Calculated properties

* aqueous conversion of [Ni(H3SiO4)(OH)(H2O)4] (octahedral, triplet, ligand bound by 1 O, protonated at O ×3) to [Ni(H3SiO4)(OH)(H2O)3] (square pyramidal, triplet, ligand bound by 1 O, protonated at O ×3), balanced by liquid water; ligand, in any protonation state: silicate: ωB97M-V/SMD//B3LYP-D4 with no outer waters (remark: not checked against measurements) standard Gibbs energy change (ΔG°, 25 °C) 20.1 kJ/mol
* clean Co(0001), ordered monolayer of the phosphonic acid C8H19O3P (R-PO(OH)2 → RPO3* + H2, R = octyl), 3.81 molecules per nm², 1 per cell: rev-vdW-DF2 (remark: this kind of calculation missed its lab check) SAM thickness (uncoated surface's top atom to molecules' top atom, H atoms excluded) 10.0 Å
* silicon, Oᵢ migration, path: the lowest for long-range travel, charge 0: DD-r2SCAN (remark: the same calculation in r2SCAN missed its lab check) lowest principal value of the migration dipole tensor, P_saddle − ⟨P_ground⟩ with the ground state averaged over its orientations (positive when it dilates the lattice) -7.6 eV, intermediate principal value of the saddle-point elastic dipole tensor relative to the orientation-averaged ground state (positive = expansive) -4.0 eV, largest eigenvalue of ΔP_ij = P_ij(saddle) − ⟨P_ij(ground state)⟩ averaged over orientations (positive for lattice expansion) -1.3 eV
* a-SiO₂ with an OH site density of 4.1 sites/nm², reaction [C4H9O3P]H* + Hf(NEtMe)4 → [C4H9O3P]Hf(NEtMe)3* + HNEtMe (Hf(NEtMe)4 = tetrakis(ethylmethylamido)hafnium) at a full inhibitor layer of butylphosphonic acid (bound by BuPO3H2 + OH* → PC4H10O3* + H2O; 3.4 per nm²), less one molecule per cell,, 1.45 nm² cell: r2SCAN+rVV10 (remark: not checked against measurements; a chelated product may be lower; one patch of a glass that a learned potential made; the slab has a lower form) energy of the adsorbed products relative to the separated reactants -2.70 eV, energy of the separated products relative to the separated reactants -2.09 eV
* free-standing α-Al₂O₃(011̄2) thin film (corundum, R3̄c, 10 cation layers), indexed on a 4.8 × 4.8 × 13.0 Å cell, bare: r2SCAN+rVV10 (remark: not checked against measurements; the k-mesh can miss a band edge) E_vac − E_VBM averaged over both surfaces 6.59 eV, electron affinity χ (two-surface average) 1.73 eV, calculated bandgap energy (counting any surface states) 4.85 eV
* (3-aminopropyl)triethoxysilane adsorbed on bare α-MoO3(010), coverage 0.77 per nm², intact: r2SCAN+rVV10 shortest N(adsorbate)-Mo(surface) bond length 2.26 Å, minimum H-bond length, adsorbate N-H···O (H···acceptor distance) 2.14 Å, largest Δr(C–N) upon adsorption 0.025 Å, largest Δr(C–H) upon adsorption -0.011 Å
* O vacancy with added S near the amorphous Al₂O₃/amorphous InGaZn₄O₇ interface, 0.2 Å into the amorphous Al2O3 from interface 1: HISS (remark: one site in one model; a nearby site is lower; a lower state of another sort isn't counted; a lower structure may be missing; not checked against measurements) binding energy E_b referenced to an isolated S atom, positive for a bound state, with the defect charge unchanged at +2 2.43 eV, binding energy E_b referenced to an isolated S atom, positive for a bound state, for the Fermi level at the middle of the amorphous InGaZn₄O₇ band gap 2.43 eV
* Ru(0001), with a full layer of H in fcc hollows, N atom (in C6H18N3Sn; bonded to 2 C and Sn, and to Ru of the surface) of reacted Sn(NMe2)4 (split into C6H18N3Sn (on Ru) and C2H7N (with H from the slab, with no bond to the surface)), coverage 0.99 per nm²: PBEsol ΔSCF on r2SCAN+rVV10 geometries (remark: not checked against measurements; other products may be lower) work-function-corrected N 1s binding energy shift (adsorbate-free surface Φ added) from N bonded to 2 C and Sn in tetrakis(dimethylamido)tin(IV) vapour -0.73 eV